First-principles data

Compound  System  Functional  Remark  Energy above the wurtzite film [meV per formula unit]
Mg/Si co-substituted GaN in the layered hexagonal phase, kept flat, with cation-site fractions of 16.7% and 16.7%, respectively  Ga<sub>32</sub>Mg<sub>8</sub>Si<sub>8</sub>N<sub>48</sub> SQS supercell, one configuration, coherent with wurtzite (0001) at -2% biaxial strain  DFT-PBEsol  not checked against measurements  591.5
Mg/Ti co-substituted AlN in the layered hexagonal phase, kept flat, with cation-site fractions of 16.7% and 16.7%, respectively  Al<sub>32</sub>Mg<sub>8</sub>Ti<sub>8</sub>N<sub>48</sub> SQS supercell, one configuration, coherent with wurtzite (0001) at +1% biaxial strain  DFT (LDA)  not checked against measurements  146.2
layered hexagonal (held flat) AlN with Y on 8.33% of the cation sites  clamped to the wurtzite phase's (0001) plane at +3% biaxial strain, one quasi-random Al44Y4N48 cell  DFT-PBEsol  not checked against measurements  172.4
layered hexagonal (held flat) AlN with Mg on 16.7% of the cation sites and Hf on 16.7% of the cation sites  clamped to the wurtzite phase's (0001) plane at -3% biaxial strain, one quasi-random Al32Mg8Hf8N48 cell  HSE06 on r2SCAN+rVV10 geometries  not checked against measurements  482.6
layered hexagonal (held flat) AlN with Mg on 8.33% of the cation sites and Hf on 8.33% of the cation sites  clamped to the wurtzite phase's (0001) plane at +1% biaxial strain, one quasi-random Al40Mg4Hf4N48 cell  DFT (LDA)  not checked against measurements  223.2
Ca/Ti co-substituted AlN in the layered hexagonal phase, kept flat, with cation-site fractions of 8.33% and 8.33%, respectively  Al<sub>40</sub>Ca<sub>4</sub>Ti<sub>4</sub>N<sub>48</sub> SQS supercell, one configuration, coherent with wurtzite (0001) at +3% biaxial strain  HSE06 on r2SCAN+rVV10 geometries  not checked against measurements  173.3
Al<sub>0.67</sub>Sc<sub>0.33</sub>N with 16.7% cation-site Y doping in the layered-hexagonal (h-BN-type) phase, layers held planar  Al<sub>24</sub>Sc<sub>16</sub>Y<sub>8</sub>N<sub>48</sub> SQS supercell, one configuration, coherent with wurtzite (0001) at -1% biaxial strain  DFT (LDA)  not checked against measurements  167.7
Ca/Zr co-substituted AlN in the layered hexagonal phase, kept flat, with cation-site fractions of 16.7% and 16.7%, respectively  Al<sub>32</sub>Ca<sub>8</sub>Zr<sub>8</sub>N<sub>48</sub> SQS supercell, one configuration, coherent with wurtzite (0001) at +2% biaxial strain  r2SCAN+rVV10  not checked against measurements  198.0